Simulation summary

When an ordered monolayer of the carboxylic acid C19H38O2 (R-COOH → RCOO* + ½ H2, R = octadecyl) on bare Ru(0001) is calculated with BEEF-vdW on rev-vdW-DF2 geometries (remark: this kind of calculation missed its lab check), the packing density with the lowest energy per molecule (out of 3.97, 4.54 and 5.29) is 5.29 molecules/nm².

We ran r2SCAN on Ag segregant at the coincidence interface between Mo(110) and β-Si<sub>3</sub>N<sub>4</sub>(0001) (most open Mo site, solute density 1/1.05 nm⁻², coincidence cell 15:2, twist 19.5°, ε(Si<sub>3</sub>N<sub>4</sub>) = 3.6%, 1.5%) (remark: not checked against measurements; an idealized interface, with no sites tried inside the Si3N4) and found that its segregation energy from a substitutional site in bulk Mo (negative if bound) is -1.33 eV.

When a free-standing (011) film of 8 cation layers cut from monoclinic (P21/c) Hf0.5Zr0.5O2 (Hf and Zr in alternate planes, with 3 HCl taken up on each face per 38 Å² cell) is calculated with r²SCAN+rVV10 (remark: not checked against measurements; some molecules are loosely bound and turn easily; sensitive to the arrangement of H), the change from the bulk in the spacing between cation layers 7 and 8 (counted from the face with the higher vacuum level) is 5.9 %.

When a Zn atom (neighbours O at 1.98, 2.00, 2.08 and 2.14 Å; H at 1.87 Å; nearest metal In at 2.92 Å; 1.86 Å from the defect) at interstitial H (charge -1; as H on metal; nearest metals Zn at 1.9 Å, In at 1.9 Å, Zn at 2.1 Å, Zn at 2.2 Å and In at 3.4 Å) in amorphous In-Ga-Zn-O (In:Ga:Zn = 2:1:3) is calculated with HSE06 ΔSCF on r²SCAN geometries (remark: not checked against measurements; a learned potential made the glass; usually not the lowest form at this charge; includes a lasting rearrangement of the glass; without the cell's charged background, about 0.2 eV higher per unit of positive charge), the core-level Zn 2p binding-energy shift (relative to its element's mean in the defect-free film) is 0.01 eV.

We ran ωB97M-V/SMD//B3LYP-D4 on third intermediate, HF<sub>2</sub>⁻(aq) cleavage of Mo-O in MoO<sub>2</sub>(OH)-OMoO<sub>2</sub>OH (cluster model of MoO<sub>3</sub>) (4 further explicit waters, etchant at 1 mol/L, a path on which the metal first binds the new group; at this point: with the bond whole and a new group other than water on the metal) and found that its Mo-O Wiberg bond order (bond to the leaving group) is 0.21, its intrinsic atomic orbital charge on the central Mo is 1.96 e and its intrinsic atomic orbital charge on the leaving O is -0.84 e.

We ran LDA on rock salt GaN with Li on 4.17% of the cation sites and Ta on 4.17% of the cation sites (stress-free, one quasi-random Ga44Li2Ta2N48 cell) (remark: the same calculation in r2SCAN+rVV10 missed its lab check) and found that its energy relative to the wurtzite phase is 717.9 meV per formula unit.

We ran HSE06 on r²SCAN geometries on a Ga atom (neighbours O at 1.79, 1.80, 1.85 and 1.87 Å; nearest metal Zn at 3.21 Å; 2.52 Å from the defect) at interstitial H (charge +1; as a hydroxyl; nearest metals Zn at 2.5 Å, Ga at 2.5 Å, Zn at 2.6 Å, Zn at 2.9 Å and Zn at 3.1 Å) in amorphous Ga-Zn-O with Ga:Zn = 1:2 (remark: such values missed their lab check; a learned potential made the glass) and found that its quadrupole coupling C_Q of ⁷¹Ga is -12.2 MHz and its field-gradient asymmetry η is 0.89.

We ran LAK on r²SCAN geometries on an O atom (bonded to 2 Ga; 1.65 Å from the defect) at interstitial H (charge +1; as a hydroxyl; nearest metals Ga at 2.4 Å, In at 2.8 Å, Ga at 2.8 Å, In at 3.0 Å and Ga at 3.1 Å) in amorphous In-Ga-O with In:Ga = 1:2 (remark: such values missed their lab check; a learned potential made the glass) and found that its quadrupole coupling C_Q of ¹⁷O is 4.74 MHz.

When substitutional strontium on the hafnium site (Sr<sub>Hf</sub>) in HfO<sub>2</sub> in Pca2<sub>1</sub> (net spin moment: 1 μB for charge -1, 0 μB for charge -2) is calculated with HISS (remark: one charge is never the lowest (negative U)), the mass-weighted displacement ΔQ between the charge states (-1/-2) is 3.40 amu^½ Å and the largest displacement of an atom between the charge states (-1/-2) is 0.25 Å.

We ran r2SCAN on substitutional calcium on the yttrium site neighboring substitutional fluorine on the oxygen site (Ca<sub>Y</sub>–F<sub>O</sub>) in cubic O<sub>3</sub>Y<sub>2</sub> (lowest-energy configuration for each charge state) (remark: the supercell may bias an open shell's anisotropy; not checked against measurements) and found that its slope of the formation energy with tensile biaxial strain in the (001) plane (charge -1, Fermi level at the valence band top, minimum over orientations) is -51 meV/%, its slope of the formation energy with tensile biaxial strain in the (001) plane (charge -1, Fermi level at the valence band top, maximum over orientations) is -37 meV/%, its slope of the formation energy with tensile strain under uniaxial stress along [110] (charge -1, Fermi level at the valence band top, minimum over orientations) is -30 meV/% and its slope of the formation energy with tensile strain under uniaxial stress along [110] (charge -1, Fermi level at the valence band top, maximum over orientations) is -7 meV/%.

We ran r2SCAN on an O atom (bonded to 2 In and 1 Ga; 3.11 Å from the defect) at an O vacancy holding one H (charge -1; as H on metal; the missing O was bonded to 2 In and 1 Ga; nearest metals Ga at 1.7 Å, In at 1.8 Å, In at 2.2 Å, Ga at 3.1 Å and Ga at 3.4 Å) in amorphous In-Ga-Zn-O (In:Ga:Zn = 3:2:1) (remark: not checked against measurements; a learned potential made the glass; it may ionize in a larger cell; metals trap two of the electrons, and in HSE06 such forms are almost never as stable as charge +1; without the cell's charged background, about 0.2 eV higher per unit of positive charge; with the core hole its sign may differ) and found that its initial-state O 1s binding-energy shift (relative to its element's mean in the defect-free film) is 0.06 eV and its initial-state O 1s binding-energy shift (relative to the same atom without the defect) is 0.09 eV.

When an O atom (neighbours Ga at 1.80 Å (which has 3 O), Zn at 2.06 Å (4 O), Zn at 2.11 Å (4 O), Zn at 2.16 Å (4 O); 2.41 Å from the defect) at an O vacancy (charge +2; the missing O was bonded to 2 Ga and 1 Zn; nearest metals Ga at 1.9 Å, Zn at 2.2 Å, Zn at 3.3 Å, Zn at 3.5 Å and Zn at 3.5 Å) in amorphous Ga-Zn oxide (Ga:Zn = 1:5) (1 eV broadening, energy scale calibrated to ZnO's measured peak) is calculated with r²SCAN with a full core hole (remark: such values missed their lab check; a learned potential made the glass; includes a lasting rearrangement of the glass), the onset of the O K-edge absorption (where the cross-section reaches 0.25 Mb) is 531.13 eV, the centroid of the O K-edge absorption (over 528 to 548 eV) is 538.49 eV, the peak energy of the O K-edge absorption (1st of 4 peaks) is 532.9 eV, the peak energy of the O K-edge absorption (2nd of 4 peaks) is 538.3 eV, the peak energy of the O K-edge absorption (3rd of 4 peaks) is 541.1 eV and the peak energy of the O K-edge absorption (4th of 4 peaks) is 544.8 eV.

We ran harmonic transition-state theory on r²SCAN+rVV10//rev-vdW-DF2 on the reaction ScBr3* + Si* → ScBr2* + SiBr* on Sc/Si-terminated ScSi(010) (axes c < a < b) (remark: the same calculation in rev-vdW-DF2 missed its lab check on barriers) and found that its log10 of the forward rate constant in s⁻¹ (200 °C, per site at unit coverages) is -7.3, its log10 of the forward rate constant in s⁻¹ (300 °C, per site at unit coverages) is -3.8 and its log10 of the forward rate constant in s⁻¹ (400 °C, per site at unit coverages) is -1.3.

We ran HSE06 on interstitial Mo in wurtzite GaN in P63mc (charge +3, spin 3/2, about Cs symmetry, nucleus: N with 4 Ga at 2.02 to 2.07 Å and 1 Mo at 2.19 Å, 2.19 Å from the atom with the most spin, mean of 2 alike) and found that its isotropic ¹⁴N hyperfine coupling a is 1.65 MHz, its axial ¹⁴N hyperfine coupling b (A∥ = a + 2b) is -0.91 MHz, its quadrupole coupling eQVzz/h of ¹⁴N is -0.43 MHz, its field-gradient asymmetry η is 0.42, its net spin on the atom (in its Voronoi cell) is 0.107 electrons and its net s spin on the atom (in its PAW sphere) is 0.002 electrons.

We ran r²SCAN + T-matrix and Boltzmann transport on C on Zn's site in ZnTe in F-43m (neutral) (remark: this method missed its lab check) and found that its lattice thermal conductivity at 300 K (1e17 defects/cm³) is 18.1 W/(m K), its lattice thermal conductivity at 300 K (1e18 defects/cm³) is 17.9 W/(m K), its lattice thermal conductivity at 300 K (1e19 defects/cm³) is 16.4 W/(m K), its lattice thermal conductivity at 300 K (1e20 defects/cm³) is 10.3 W/(m K) and its lattice thermal conductivity at 300 K (1e21 defects/cm³) is 3.68 W/(m K).

When a C atom (in C6H5CoO; bonded to H, 2 C and Co; one of 5 alike) of the adsorbed product of the step CoCp(CO)2 → Co(C5H5)(CO)* + CO* on bare Cu(100) (coverage 0.99 per nm²) is calculated with PBEsol ΔSCF on r²SCAN+rVV10 geometries (remark: its lab check passed, but had no case like this; the product may have lower forms), the core-level C 1s binding energy (from the Fermi level, calibrated to one measured line) is 284.69 eV.

When an O atom (neighbours Ga at 1.83 Å (which has 4 O), Ga at 1.88 Å (4 O), Ga at 1.99 Å (6 O); 2.36 Å from the defect) at interstitial H (charge -1; as H on metal; nearest metals Zn at 1.6 Å, Ga at 1.7 Å, Ga at 3.0 Å, Ga at 3.1 Å and Ga at 3.6 Å) in amorphous Ga-Zn-O with Ga:Zn = 5:1 is calculated with LAK ΔSCF on r²SCAN geometries (remark: not checked against measurements; a learned potential made the glass; usually not the lowest form at this charge; without the cell's charged background, about 0.2 eV higher per unit of positive charge), the core-level O 1s binding-energy shift (relative to its element's mean in the defect-free film) is -0.44 eV.

We ran r2SCAN on Al on La's site next to Si on La's site in hexagonal La2O3 in P-3m1 (charge -1, C1 symmetry, atom: the defect's Al, with 4 O as neighbours) (remark: the structure may be metastable in r2SCAN) and found that its single-atom (Einstein) wavenumber (stiffest axis, with all other atoms held) is 532 cm-1, its single-atom (Einstein) wavenumber (middle axis, with all other atoms held) is 504 cm-1 and its single-atom (Einstein) wavenumber (softest axis, with all other atoms held) is 448 cm-1.

When interstitial O in amorphous In-Ga-Zn oxide (In:Ga:Zn = 4:1:1) (mean over sites) is calculated with HISS + transition-state theory with r²SCAN prefactors (remark: a learned potential made the glass; not checked against measurements; it may sooner change its charge at most sites; a lower hop is often missed), the log10 of the lowest-barrier hop's rate per second (charge 0, the O-O bond passes to another pair of O, at 100 °C) is -10.2, the log10 of the lowest-barrier hop's rate per second (charge 0, the O-O bond passes to another pair of O, at 250 °C) is -3.6 and the log10 of the lowest-barrier hop's rate per second (charge 0, the O-O bond passes to another pair of O, at 400 °C) is 0.2.

We ran rev-vdW-DF2 on O on B's site beside O on N's site in free-standing monolayer h-BN (remark: the same atoms are lower as another defect; depends on the cell's size; not checked against measurements) and found that its formation energy when neutral (from O2 gas, α-B and N2 gas) is 2.95 eV.

When a Zn atom (bonded to 4 O; 2.21 Å from the defect) at an O vacancy (charge +2; the missing O was bonded to 2 Ga and 2 Zn; nearest metals Ga at 2.1 Å, Zn at 2.2 Å, Ga at 2.4 Å, Ga at 3.5 Å and Zn at 3.5 Å) in amorphous Ga-Zn-O with Ga:Zn = 2:1 is calculated with r2SCAN (remark: such values missed their lab check; a learned potential made the glass; includes a lasting rearrangement of the glass), the quadrupole coupling C_Q of ⁶⁷Zn is 29.6 MHz and the field-gradient asymmetry η is 0.10.

When an O atom (bonded to 1 In, 2 Ga and 1 Zn; 3.41 Å from the defect) at interstitial H (charge +1; as a hydroxyl; nearest metals Ga at 2.4 Å, Zn at 2.6 Å, Ga at 2.7 Å, Ga at 2.9 Å and Zn at 3.0 Å) in amorphous In-Ga-Zn-O (In:Ga:Zn = 1:3:2) is calculated with HSE06 on r²SCAN geometries (remark: such values missed their lab check; a learned potential made the glass), the quadrupole coupling C_Q of ¹⁷O is 3.16 MHz.

We ran RPBE//rev-vdW-DF2 on transfer of H from adsorbed Ir(Me-amd)(CO)<sub>2</sub> to the surface, giving Ir(CH<sub>3</sub>NC(CH<sub>3</sub>)NCH<sub>2</sub>)(CO)<sub>2</sub>* and H*, on Ir(111) carrying 11.2 Al per nm² (1.61 nm² cell, Me-amd: N,N'-dimethylacetamidinate) (remark: the barrier may be far too high, as the path may not begin at the reactant's lowest pose; the search may have missed a lower arrangement of the layer; only an estimate, as no saddle converged) and found that its energy of the transition state relative to the gas-phase reactant is -0.59 eV.

When Sc/Mo co-doped tetragonal HfO<sub>2</sub> (P42/nmc) with 6.25% Sc and 3.12% Mo on the cation sites (stress-free, Hf<sub>29</sub>Sc<sub>2</sub>MoO<sub>64</sub> SQS supercell, one configuration) is calculated with r²SCAN+rVV10, the effective coordination number of O is 3.2 and the mean bond length of O is 2.117 Å.

We ran rev-vdW-DF2 on SiH3SiHSiH3 adsorbed on Si-terminated NbSi2(10-12) precovered with 7.8 CH3 per nm² (1.53 nm² cell) (remark: this method missed its lab check on clean surfaces; the surface itself rearranges; the layer rearranges into a higher form than its reference, and a lower one may exist; an adsorbed state may be short-lived; may include a further rebuilding of the surface) and found that its formation energy (against SiH4(g) and H2(g)) is 0.76 eV and its change in adsorption energy from the clean surface (positive if weaker) is 2.40 eV.

When the reaction C2H5* → H* + C2H4(g) (β-hydride elimination; the group's β H atom goes to a surface As atom that is three or more bonds from its site) at two bonded surface atoms (In-C2H5 and bare As) on otherwise clean InAs(110) (1.57 nm² cell) is calculated with rev-vdW-DF2//r²SCAN+rVV10 (remark: not checked against measurements), the activation barrier (from the start of the path) is 1.29 eV and the reverse barrier (from the adsorbed products) is 0.81 eV.

We ran HSE06 on r²SCAN geometries on an In atom (bonded to 5 O; to 6 O without the defect; 2.46 Å from the defect) at an O vacancy (charge +2; the missing O was bonded to 2 In and 2 Ga; nearest metals Ga at 2.4 Å, In at 2.5 Å, Ga at 2.6 Å, In at 2.9 Å and In at 3.6 Å) in amorphous In-Ga-Zn oxide (In:Ga:Zn = 2:3:1) (remark: such values missed their lab check, which had only other elements; a learned potential made the glass) and found that its quadrupole coupling C_Q of ¹¹⁵In is 191 MHz.

We ran PBEsol on the indium interstitial (In<sub>i</sub>) in HfO<sub>4</sub>Si in I4<sub>1</sub>/amd (most stable configuration on the diffusion path) (remark: a rival form or path lies close; not checked against measurements) and found that its lowest principal value of the elastic dipole (positive if it expands the crystal) (charge +1, Fermi level at the valence band top) is 13.4 eV, its middle principal value of the elastic dipole (positive if it expands the crystal) (charge +1, Fermi level at the valence band top) is 21.6 eV and its highest principal value of the elastic dipole (positive if it expands the crystal) (charge +1, Fermi level at the valence band top) is 35.7 eV.

We ran r²SCAN ΔSCF on HSE06 geometries on an N atom (bonded to 3 Si at 1.76 to 1.86 Å; 5.2 Å from the defect's centre; 0.1 Å into the amorphous Si3N4 from the interface) at interstitial H (charge +1; 0.4 Å into the Si from the interface) in a stack of Si3N4 on Si(001) (remark: atoms' shifts narrowly missed their lab check; one small model of the interface) and found that its core-level N 1s binding-energy shift (relative to the same atom without the defect) is 0.24 eV.

When an O atom (bonded to 3 Ga at 1.84 to 1.94 Å) (the 2nd highest in coupling of 3 such) in amorphous Ga2O3 (defect-free, quenched sample 7) is calculated with r²SCAN with semicore states (remark: such values missed their lab check; a learned potential made the glass), the quadrupole coupling C_Q of ¹⁷O is 6.24 MHz.

When P21/c Hf<sub>0.75</sub>Zr<sub>0.25</sub>O<sub>2</sub> with 3.12% of the cations replaced by Ca, charge-balanced by O vacancies at 1.56% site concentration (stress-free, Hf<sub>23</sub>Zr<sub>8</sub>CaO<sub>63</sub> SQS supercell, one configuration) is calculated with r²SCAN+rVV10 (remark: not checked against measurements), the computed band gap (counting any defect levels) is 4.14 eV.

We ran harmonic transition-state theory on r²SCAN+rVV10//rev-vdW-DF2 on SiH<sub>3</sub>CH<sub>3</sub>(a) → CH<sub>3</sub>(a) + SiH<sub>3</sub>(a) at the Si-terminated Mo<sub>5</sub>Si<sub>3</sub>(110) surface (remark: the same calculation in rev-vdW-DF2 missed its lab check on barriers; it probably has a faster way to split) and found that its log10 of the forward rate constant in s⁻¹ (200 °C) is -7.0, its log10 of the forward rate constant in s⁻¹ (300 °C) is -3.6, its log10 of the forward rate constant in s⁻¹ (400 °C) is -1.2, its log10 of the backward rate constant in s⁻¹ (300 °C, per site at unit coverages) is -4.7 and its log10 of the reaction probability per collision from the gas (300 °C) is -8.2.